When trigonal MnFe5 [P-3m1] (under biaxial strain of -1.5% in the (0001) plane) is calculated with PBEsol, the volume per atom is 10.5 Å³/atom. We ran r2SCAN on rhombohedral ordered Ga0.2Al0.8P0.2As0.8 [R3m] and found that its theoretical direct gap E_g,dir is 1.881 eV. We ran PBE on Rb2PtS2 [Immm] (-3.6% uniaxial strain along [100]) and found that its softest optical mode frequency at q = 0 (negative if unstable) is 53.89 cm⁻¹, its one-third of the trace of the high-frequency dielectric tensor is 5.214 and its polarization-averaged long-wavelength refractive index is 2.283. We ran PET-OMat-S (machine-learned potential) on PtPdAuCd [P2/m] (-1.5% biaxial strain in the (001) plane) and found that its strain energy is 5.665 meV per atom and its average in-plane stress (tensile positive) is -3.667 GPa. When monoclinic ZnCd2WN4 [Pc] (under biaxial strain of -0.75% in the (001) plane) is calculated with GLLB-SC, the harmonic mean of the directional hole effective masses is 1.517 m_e. When hexagonal NbAl5 [P6322] is calculated with PET-MAD-S 1.6 (machine-learned potential), the volume per atom is 16.0 Å³/atom. We ran PBE+U on orthorhombic CsMnTiF7 [Cmcm] and found that its theoretical gap between occupied and unoccupied bands at the sampled k-points (may overestimate the band gap, reported as 0 below 0.1 eV) is 2.45 eV. We ran HSE06+D3(BJ) on zinc-blende CdTe [F-43m] (on the lattice of HgTe) and found that its theoretical direct gap E_g,dir is 1.514 eV. Experiment gives unstrained CdTe (cubic, F-43m) a band gap of 1.45 eV. When hexagonal ordered InGa0.5Al0.5O3 [P-6m2] (under 3 GPa) is calculated with SevenNet-l3i5 (machine-learned potential), the softest optical mode frequency at q = 0 (negative if unstable) is 86.56 cm⁻¹. We ran PBEsol on LaInSc2O6 [R32] and found that its volume per atom is 12.7 Å³/atom. When GaAl4Sb5 [Imm2] is calculated with PBEsol, the volume per atom is 29.2 Å³/atom. We ran PW91 on rhombohedral TaSiGeC [R3m] and found that its volume per atom is 17.0 Å³/atom.